| Formula | Symmetry | System | Method | Remark | Result |
|---|---|---|---|---|---|
| ordered YZn2Ga0.5Al1.5 | P-4m2, tetragonal | neutral Ga antisite on the Al site (Ga_Al) (4-fold site), vs. pure elements, 30 atoms/cell | r2SCAN+SOC | doubtful: it includes the strain energy of another functional's geometry | E_f 0.0 eV |
| La2Ni3(110) | Cmce, orthorhombic | 4.4 Å thick film | PBEsol | - | average nearest-neighbor distance 2.535 Å; slab thickness between the outermost nuclei 3.189 Å; shortest interatomic distance 2.373 Å |
| TiNi2(10-10) | P63/mmc, hexagonal | 8.1 Å thick film | r2SCAN+rVV10 | - | surface energy per unit area 2.7 J m-2 |
| Sc2Al3Si2 | C2/m, monoclinic | - | r²SCAN | - | ρ 3.183 g/cm^3; average nearest-neighbor distance 2.547 Å; unit-cell parameter a 9.637 Å; unit cell dimension b 3.909 Å; lattice parameter c 6.368 Å; conventional unit-cell parameter β 99.14 degrees |
| HfTa4C5 (tetratantalum hafnium pentacarbide) | I4/m, tetragonal | - | SCAN+rVV10 | - | calculated band gap 0.0 eV |
| MnAsSe4 | C2/m, monoclinic | - | r2SCAN+rVV10 | - | net magnetization 0.4 μB per atom |
| YSO | Cmce | - | PBEsol | doubtful: it relaxed to a cell whose proportions differ from the given one's by over 8% | calculated width of the largest electronic gap close to EF 1.034 eV; calculated gap between the highest occupied and lowest unoccupied levels 1.034 eV |
| YIn3Te4 | R-3m, rhombohedral | neutral interstitial In (In_i), vs. pure elements, 32 atoms/cell | r²SCAN | doubtful | E_f 0.9 eV |
| Ga2Al4AsSb5 | P3m1, trigonal | Mg substituting for Al (Mg_Al) (site 2 of 4), 1 out of 16 | PBEsol+D3(BJ) | - | calculated gap between the highest occupied and lowest unoccupied levels 0.000 eV |
| La4Ge2As | I-42d, tetragonal | Ga substituting for Ge (Ga_Ge), 1 out of 8 | r2SCAN+SOC | - | density of states within about 0.4 eV of the Fermi energy 0.692 states/eV per atom |
| Ba4P2O(110) | Cmce, orthorhombic | 16.2 Å thick film | PBEsol | - | VBM depth below vacuum 2.6 eV |
| Sr2Ca2SbBiO | I4mm | (100) surface, 4.8 Å film | PBEsol | - | VBM depth below vacuum 3.1 eV |
| RbAuI4O12 | P1, triclinic | neutral interstitial Au (Au_i), 36-atom simulation cell | WC | - | total magnetic moment per cell 1.001 μB; maximum site-projected spin moment 0.461 μB |
| Mg4Au3As | R-3m | (10-10) surface, 6.7 Å film | PBEsol | - | calculated band gap 0.0 eV |
| In4PAsSb2 | P-4m2 | neutral P vacancy, 32-atom cell, from the pure elements | HSE06 | doubtful: it includes the strain energy of another functional's geometry | E_f 2.6 eV |
| SrLaCo(001) | Cmcm, orthorhombic | 7.9 Å thick film | r²SCAN | - | average nearest-neighbor distance 2.853 Å; slab thickness between the outermost nuclei 7.628 Å; shortest interatomic distance 2.289 Å |